First-principles data

BaSrLa2Zn4Si4 (C2/m)
functional: r2SCAN meta-GGA
mean nearest-neighbour (NN) distance of barium for a coordination number of 12: 3.482 Å
mean nearest-neighbour (NN) distance of strontium for a coordination number of 12: 3.465 Å

ordered Ba₀.₅Sr₀.₅CO₃ (Pm, monoclinic)
functional: r2SCAN meta-GGA
mean nearest-neighbour (NN) distance of barium for a coordination number of 12: 2.868 Å
mean nearest-neighbour (NN) distance of strontium for a coordination number of 12: 2.800 Å

ordered LiBa₀.₇₅Sr₀.₂₅P (C2/m, monoclinic)
functional: DFT (PBEsol)
mean nearest-neighbour (NN) distance of barium for a coordination number of 12: 3.334 Å
mean nearest-neighbour (NN) distance of strontium for a coordination number of 12: 3.253 Å

ordered Ba₀.₅Ca₁.₅SnBi (Fmmm, orthorhombic)
functional: r2SCAN meta-GGA
mean nearest-neighbour (NN) distance of barium for a coordination number of 12: 3.568 Å

BaCaSr2Au8 (C2/m)
functional: r2SCAN meta-GGA
mean nearest-neighbour (NN) distance of barium for a coordination number of 12: 3.422 Å
mean nearest-neighbour (NN) distance of calcium for a coordination number of 12: 3.336 Å

ordered Ba₀.₇₅Ca₀.₂₅ZnGe (C2/m, monoclinic)
functional: r2SCAN meta-GGA
mean nearest-neighbour (NN) distance of barium for a coordination number of 12: 3.491 Å
mean nearest-neighbour (NN) distance of calcium for a coordination number of 12: 3.377 Å